Calculated properties

Formula  System  Theory  Remark  Result
gaseous Sc(NMe2)2(OH)⁺  doublet, cation of: bis(dimethylamido)(hydroxo)scandium  ωB97X-D3(BJ)  -  Hirshfeld charge of the scandium atom 0.83 e; lowest Hirshfeld charge on a single dimethylamido ligand -0.02 e; highest net Hirshfeld charge of any dimethylamide ligand 0.40 e; Hirshfeld charge of the hydroxo ligand -0.21 e; Hirshfeld Nα − Nβ for the Sc atom 0.04; lowest Hirshfeld group spin population among the N(CH3)2 ligands 0.00
gaseous Sc(OAc)3⁻  doublet, anion of: tris(acetato)scandium  ωB97X-D3(BJ)  the ion is at best metastable  Hirshfeld charge of the scandium atom 0.58 e; least positive Hirshfeld charge on one acetato ligand -0.82 e; most positive Hirshfeld charge on one acetato ligand -0.38 e; Hirshfeld Nα − Nβ for the Sc atom 0.08; lowest Hirshfeld spin population on one acetato ligand 0.01; highest Hirshfeld spin population on one acetato ligand 0.91
gaseous ScPhCl2⁻  doublet, rearranged, anion of: dichloro(phenyl)scandium  ωB97X-D3(BJ)  -  Hirshfeld charge of the scandium atom 0.26 e; Hirshfeld atomic charge of each Cl -0.40 e; Hirshfeld Nα − Nβ for the Sc atom 0.93; Hirshfeld atomic spin population of each Cl 0.02